Within PBEsol, orthorhombic AlPtMo5Ti [Pmm2, No. 25] is found to have a Debye temperature derived from elastic moduli of 427.4 K. triclinic W3Cr3B8 [P-1, No. 2] was studied in BEEF-vdW, where its net magnetization equals 0.07 μB per atom. A W-for-Sn substitution (W_Sn) in trigonal PtSnSe4 [P-3m1, No. 164] (1 out of 4) was studied in r2SCAN, where its electronic density of states near the Fermi level (within about 0.4 eV) equals 0.288 states/eV per atom. A Cd-for-Bi substitution (Cd_Bi) in tetragonal BiLa2O2 [I4/mmm, No. 139] (1 out of 5) was studied in PBEsol, where its electronic density of states near the Fermi level (within about 0.4 eV) equals 0.232 states/eV per atom. monoclinic TaCsP2O8 [C2/m, No. 12] was studied in HSE06, where its calculated bandgap equals 5.04 eV. Measurements on Al2O3 (amorphous) find an electron affinity of 3 eV. Within r2SCAN, the (001) surface of Al2O3 [P21/c] (10.1 Å film) is found to have an electron affinity (EA) of 4.57 eV. monoclinic Bi2FeF8 [C2/m, No. 12] was studied in PET-OMat-S (machine-learned potential), where its volume per atom equals 15.2 Å3/atom. The (110) surface of MoGaO3 [C2/c] (13.4 Å film) was studied in r²SCAN+rVV10 (remark: not the ground state), where its calculated bandgap equals 0.71 eV. The (11-20) surface of GaAl2As3 [P3m1] (8.0 Å film) was studied in PBEsol, where its ionization energy equals 5.27 eV. the tetragonal Ni2YSiP (100) surface [I4mm, No. 107] (7.7 Å slab) was studied in MS-B86bl, where its work function Φ equals 3.96 eV. A neutral Ti vacancy (V_Ti) (15-fold site) in hexagonal Ga3Nb3Ti7Sb3 [P-62m, No. 189] (32 atoms/cell) was studied in HSE06, where its electronic density of states near the Fermi level (within about 0.4 eV) equals 0.545 states/eV per atom. monoclinic NiYF5 [C2/c, No. 15] was studied in HSE06 (remark: not the ground state), where its formation energy per atom equals -3.51 eV/atom. Within r2SCAN, a Pd-for-Ni substitution (Pd_Ni) in orthorhombic Al3Cu2NiIr2 [Cmm2, No. 35] (1 out of 4) is found to have a cell length a of 5.243 Å, a b of 7.572 Å, a length of lattice vector c of 5.272 Å, an average of the 12 shortest interatomic distances from the doping site of 2.686 Å and a change in average atomic volume of 1.124 %. Within r2SCAN, Pt substituting for Rh (next to 12 Ir) in Ir7Rh3 [P-1] (1 in 9) is found to have a substitutional energy of 0.41 eV. A (100) film of TaAsO5 (about 10 Å thick (on the ordered crystal's own axes), with Se for the outermost O) was studied in MS0, where its ionization energy equals 5.65 eV. Within r2SCAN, the (100) surface of HfPdCuSi2 [I-4m2] (3.8 Å film) is found to have a γ_surf of 1.91 J/m^2.